DFT results

| crystal | space group | system | experimental value | theory | remark | result |
|---|---|---|---|---|---|---|
| Sn substituting for one Pt atom at a depth of 4.6 Å in Pt(111) | - | - | - | rev-vdW-DF2 | - | height of Sn relative to the top atomic plane of the clean surface -4.52 Å; deviation of the tin atom from the regular lattice position 0.06 Å; Sn–Pt NN distance 2.79 Å; q_Bader(Sn) 1.20 e; Δr_max (host atoms) 0.08 Å |
| MoO2Br2 adsorbed on Br-precovered Mo(110) with 5.3 Br atoms per nm² | - | lateral cell area: 1.12 nm² | - | rev-vdW-DF2 | the layer rearranges into a higher form than its reference, and a lower one may exist | net atoms-in-molecules (AIM) charge of the adsorbate -2.24 e; adsorbate-induced work function change 0.19 eV; largest harmonic frequency of the adsorbed species 536 cm^-1 |
| InP | - | silicon incorporated on the phosphorus sublattice, lowest-energy structure taken separately for each charge | InP (F-43m): defect level above the valence band = 0.03 eV (for Si, acceptor) | HSE | - | ε(0/1−) − E_v 0.17 eV; d(E_T − E_V)/dp, 0/-1 level -4 meV/GPa; pressure coefficient of the (0/-1) transition level relative to the conduction band, as depth below the CBM 92 meV/GPa |
| Si–O bond scission by the F⁻ ion in water for the SiH2(OSiH3)–OSiH3 cluster model of hydrogen silsesquioxane (HSQ) | - | 3 added explicit waters, c(etchant) = 1 mol/L, along the associative path | - | ωB97M-V/SMD//B3LYP-D4 | this method missed its lab check; rough, as its top isn't a saddle | ΔG‡ at 25 °C (maximum rise in G from the reactants or any prior minimum) 117.9 kJ/mol; log10 of the reaction rate per bond in 1/s from the Eyring equation at 25 °C with 1 M etchant -7.9; log10 k_Eyring (second order, per bond, k in L mol⁻¹ s⁻¹, dilute limit, 25 °C) -7.9 |
| HfO2 | Pca21 | Si on Hf's site next to interstitial O, in its lowest form at each charge | - | DD-r2SCAN | not checked against measurements | ε(0/2−) − E_v 2.63 eV; d(E_T − E_V)/dp, 0/-2 level 12 meV/GPa; pressure coefficient of the (0/-2) transition level relative to the conduction band, as depth below the CBM -1 meV/GPa |
| gaseous CH3NNH | - | - | - | PBE0-D3(BJ) | - | d(C-H) 1.09 Å; d(C-N) 1.45 Å; N-N distance 1.23 Å; d(N-H) 1.03 Å |
| MoP | P-6m2 | free-standing 2.39 nm thick (0001) film, 15 atomic layers, both faces Mo-terminated | - | RPBE on rescaled r2SCAN geometries | not checked against measurements | excess energy with respect to bulk at 0 K with metallic molybdenum as the reference for surplus atoms 0.224 eV atom⁻¹; excess energy normalised by nominal surface area (T = 0 K, extra atoms referred to molybdenum metal) 2.93 J/m^2 |
| LaIr2 | Fd-3m | r2SCAN structure | - | GGA-PBEsol | - | ballistic-limit conductance per cross-sectional area, current crossing the (001) plane 0.257 ×10¹⁵ S/m²; ballistic-limit conductance per cross-sectional area, current crossing the (110) plane 0.238 ×10¹⁵ S/m²; ballistic-limit conductance per cross-sectional area, current crossing the (111) plane 0.238 ×10¹⁵ S/m² |
| amorphous Si3N4 with 4.3 NH2 and 4.3 NH per nm² | - | reaction RuO4 → RuO4* (in which the surface's Si-N bond parts) at a full inhibitor layer of acetylacetone (enol) (bound by Hacac + NH2* → C5H7O2* + NH3; 3.4 per nm²), 1.16 nm² cell | - | HSE06-D3(BJ)//r2SCAN+rVV10 | not checked against measurements; from a constrained structure, not a true saddle; its edge-sharing tetrahedra may be unusually reactive; one patch of a glass that a learned potential made; the slab has a lower form | transition-state energy referenced to the reactants at infinite separation 1.97 eV; ΔE‡ (from the adsorbed state) 2.38 eV; change in transition-state energy due to the inhibitor (inhibited − uninhibited, most favorable site on each) 1.42 eV |
| 4H-SiC | P63mc, hexagonal | nickel in an interstitial position, 4H polytype, charge +2, spin 1, about C3v symmetry, nucleus: C with 4 Si at 1.88 to 1.90 Å, 5.0 Å from the atom with the most spin, mean of 6 alike | - | DD-PBE0 on HSE06 geometries | - | ¹³C isotropic hyperfine parameter a_iso 1.61 MHz; dipolar ¹³C hyperfine coupling constant T (A∥ = a_iso + 2T) 0.33 MHz; net unpaired spin inside the atomic Voronoi polyhedron 0.005 electrons |
| nitrogen incorporated in place of oxygen in a low-density amorphous InGaZnO4 network (mass density 5.24 g/cm³) | - | O site originally coordinated by two Ga (1.80, 1.87 Å) and one Zn (1.95 Å), Fermi level at the CBM, referenced to ½N2 and ½O2 | - | HISS | a learned potential made the glass; not checked against measurements, and a related check on crystals missed; a single hole may be bound too weakly; one site in one model | formation energy of the defect in the 0 charge state 4.69 eV |
| elementary step HN(CH3)2* → CH3NHCH2* + H* on the Ni-terminated (100) surface of δ-Ni2Si (axes b < a < c) | - | - | - | harmonic transition-state theory on r2SCAN+rVV10//rev-vdW-DF2 | the same calculation in rev-vdW-DF2 missed its lab check on barriers | decadic logarithm of the forward rate coefficient in s⁻¹ at 200 °C 2.8; decadic logarithm of the forward rate coefficient in s⁻¹ at 300 °C 4.5; decadic logarithm of the forward rate coefficient in s⁻¹ at 400 °C 5.6; log10(k_rev/s⁻¹) at 300 °C, per site at unit coverages 8.3; log10 of the reactive sticking probability at 300 °C 0.0 |
| [AlMe2(OiPr)]2 adsorbed on α-cristobalite SiO2(101) with 4.9 single silanols per nm² | - | not dissociated, surface concentration 0.61E14 cm-2 | - | ωB97M-V//r2SCAN+rVV10 | the same calculation in r2SCAN+rVV10 missed its lab check | energy of adsorption, negative when adsorption is favorable -0.97 eV |
| W(110)–amorphous Al2O3–W(110) junction with O added at an areal density of 6.2 nm⁻² | - | O atom (bonded to 1 Al at 1.81 Å and 3 W at 2.03 to 2.15 Å; 3.0 Å from the defect's centre; 1.1 Å outside the electrode's outer plane) at Cl on O's site (1.8 Å into the amorphous Al2O3 from the electrode's outer plane) in a stack | - | LAK ΔSCF on r2SCAN geometries | atoms' shifts narrowly missed their lab check; one small model of the interface; the stack has a lower, rebuilt form; includes a wider rearrangement of the stack; atoms move off their sites | ΔBE (O 1s, same atom, with defect minus without) 0.79 eV |
| Pb2ZrTiO6 | R3m | Hf on Ti's site | - | DD-RSH-CAM | - | lowest stable net charge 0.00 e |
| amorphous In2O3 (a-In2O3) | - | In atom (bonded to 5 O; 2.96 Å from the defect) at an O vacancy holding one H (charge +1; as H on metal; the missing O was bonded to 4 In; nearest metals In at 2.0 Å, In at 2.5 Å, In at 2.6 Å, In at 3.0 Å and In at 3.7 Å) | - | LAK on r2SCAN geometries | such values missed their lab check, which had only other elements; a learned potential made the glass | ¹¹⁵In quadrupolar coupling constant C_Q 304 MHz |